When the band of the symmetric As-Cl stretch of Cl bonded to As (one mode per cell) at the reacting site after the step AsCl3(g) → AsCl2* + Cl* (at the two atoms of one dimer (bare Si and bare Si)) on Si(001)-(2×1) surface terminated with chlorine except at the reaction site (2.4 nm² surface cell) is calculated with DFT-PBEsol (remark: the product may have lower forms), the ν̃_harm is 391 cm^-1.

We ran LAK with a full core hole on r2SCAN geometries on an O atom (neighbours Zn at 1.97 Å (which has 4 O), In at 2.10 Å (6 O), In at 2.16 Å (5 O), In at 2.31 Å (5 O)) in amorphous In-Ga-Zn-O (In:Ga:Zn = 3:1:2) (melt-quench model no. 1, without defects, 1 eV smearing, energy calibration from the experimental ZnO peak position) (remark: not checked against measurements; a learned potential made the glass) and found that its O K-edge σ_abs at peak 1 of 3 is 1.00 Mb, its σ_peak (O K-edge, 2nd of 3 peaks) is 0.68 Mb and its oxygen K-edge X-ray absorption cross section at peak 3 of 3 is 0.74 Mb.

When scission of SiF2I* into SiF2* and I* on Si-terminated MnP-type RhSi(011) (cell axes ordered b < a < c) is calculated with rev-vdW-DF2 (remark: this method missed its lab check; the saddle has no imaginary mode on a rigid slab), the activation energy from the adsorbed reactant is 0.00 eV.

We ran rev-vdW-DF2//r2SCAN+rVV10 on the reaction Ru(tmm)(CO)3 → Ru(tmm)(CO)2* + CO* (Ru(tmm)(CO)3 = tricarbonyl(trimethylenemethane)ruthenium) at a full inhibitor layer of pyridine (bound by pyridine → pyridine*; 2.5 per nm²), less one molecule per cell, on clean Ru(0001) surface (surface cell area 1.57 nm²) (remark: not checked against measurements) and found that its E_TS relative to the separated reactants is -3.10 eV, its transition-state destabilization by the inhibitor (positive if raised), inhibited minus uninhibited surface at their respective best sites is 0.24 eV and its energy change of reaction from isolated reactants to adsorbed products is -3.13 eV.

We ran DFT-PBEsol on Mo Σ5 (001) twist GB (bcc) with Si (one solute per 0.99 nm² of boundary area) (remark: the same calculation in r2SCAN missed its lab check) and found that its solute segregation energy to the lowest-energy site from a substitutional site in bulk Mo (negative if bound) is -0.80 eV.

When trisilylamine adsorbed on dried amorphous SiO2, with strained, exposed Si and 1.4 free OH per nm² (coverage 0.69 per nm², reacted: split into Si2NH6 (on Si) and SiH3 (on O), 1 Si-N bond opened) is calculated with RPBE-D3//r2SCAN+rVV10 (remark: the same calculation in r2SCAN+rVV10 missed its lab check; one small patch, and a learned potential made the glass; the surface is metastable, as it has a lower form; other products may be lower), the reaction energy for chemisorption from the gas, with reaction at the surface (negative = exothermic) is -2.21 eV.

We ran PBE0-D3(BJ) on gaseous GeCl3(NCO) and found that its Ge-L bond length (L bound through Cl) is 2.118 Å, its Ge-L bond length (L bound through N) is 1.797 Å, its intrinsic atomic orbital (IAO) charge of the central Ge atom is 1.16 e and its QTAIM atomic charge q(Ge) at the central atom is 2.10 e.

When SnMe(NMe2)3 adsorbed on bare Cu(111) (coverage 0.67 per nm², reacted: split into SnC5H15N2 (on Cu) and C2H6N (on Cu), 1 Sn-N bond opened) is calculated with vdW-DF2 (remark: the same calculation in r2SCAN+rVV10 missed its lab check; other products may be lower), the reaction energy for chemisorption from the gas, with reaction at the surface (negative = exothermic) is -1.47 eV.

When cyclo[CCCH2CCCHCHCH]* → CH2CCCHCHCHCC* on the Al/Ir-terminated (110) surface of IrAl is calculated with harmonic transition-state theory on RPBE//rev-vdW-DF2 (remark: the barrier may be too low, as DFT didn't follow the whole path), the lg(k_fwd/s⁻¹) at 200 °C is 2.9, the lg(k_fwd/s⁻¹) at 300 °C is 4.8, the lg(k_fwd/s⁻¹) at 400 °C is 6.2 and the log10 k_b(300 °C) in s⁻¹, backward reaction is 4.1.

When Fe on Ti's site in cubic SrTiO3 (Pm-3m) is calculated with DFT-HSE06 (remark: less sure for a partly filled d or f shell; the host's gap is unsure; this method missed its lab check), the (+1/-1) level relative to the valence band maximum is 0.81 eV, the (+1/-1) level's depth below the conduction band minimum is 2.52 eV, the (-1/-2) level relative to the valence band maximum is 2.81 eV and the (-1/-2) level's depth below the conduction band minimum is 0.52 eV.

When the As_Ge defect in Ge (growth conditions chosen to minimise the dopant's formation energy, chemical potentials of -0.12 eV (As) and 0 eV (Ge) referenced to the elements) is calculated with r2SCAN with HSE06 band edges (remark: an unsure finite-size correction; not checked against measurements), the E_f(q = +1, E_F = E_VBM) is 0.18 eV, the E_f(q = -1, E_F = E_VBM) is 2.29 eV and the ΔH_f (E_F = E_VBM + E_g/2) is 0.56 eV.

When the gas-phase reaction SiF(OH)3 → Si(OH)3 + F is calculated with a collision-limit estimate on ωB97M(2)//PBE0-D3(BJ) (remark: not checked against measurements), the upper limit of log10 k∞ (k∞ in s⁻¹) at 200 °C is -57.8, the upper limit of log10 k∞ (k∞ in s⁻¹) at 300 °C is -44.7 and the upper limit of log10 k∞ (k∞ in s⁻¹) at 400 °C is -35.5.

When transition state 2 of the Al(OH)2(H2O)-NHAl(OH)2(H2O) + HF2⁻ reaction in aqueous solution (Al–N scission, cluster model of AlN) (3 further explicit waters, etchant at 1 mol/L, a path on which the metal first binds the new group; at this point: Al-F forms) is calculated with B3LYP-D4/C-PCM, the interatomic distance r(Al-N) for the bond to the departing group is 1.893 Å, the imaginary frequency (absolute value) is 88 cm^-1, the length of the partially formed Al-F bond is 2.820 Å and the forming bond–leaving group bond angle is 75 °.

When the band of the wag of NH2 bonded to two Si (one mode per cell) at the reacting site after the step N-MoF5* + N2H4 → N-MoF4(NHNH2)* + HF (earlier: MoF6 binds at N-H and loses F as HF; one surface proton had also moved) on β-Si3N4(0001) with 6.0 NH2 and 6.0 NH per nm² (1.5 nm² cell) is calculated with rev-vdW-DF2 (remark: not checked against measurements; the product may have lower forms), the IR intensity per cell with the field normal to the surface is 8.8 km/mol.

When interstitial H near the Si(111)/SiO2 interface (2.5 Å into Si from interface 2, 2 Si bonds at q = +1, 1 Si bonds at q = -1) is calculated with TASK (remark: one site in one model; a metastable level in HSE06; the same calculation in HSE06 missed its lab check), the Fermi energy relative to the Si VBM at which charge states +1 and 0 are equally stable is 0.61 eV and the Fermi energy relative to the Si VBM at which charge states 0 and -1 are equally stable is 0.64 eV.

We ran DFT-PBEsol on polar orthorhombic (Pca21) HfO2 (stress-free, uniform polarization reversal with oxygen crossing the cation planes, through Pbcm) (remark: the same calculation in r2SCAN+rVV10 missed its lab check; real films switch at far lower fields) and found that its intrinsic coercive field from the maximum slope of the switching path, forward is 18.0 MV/cm and its ideal coercive field from the steepest point of the switching energy profile, backward is 18.0 MV/cm.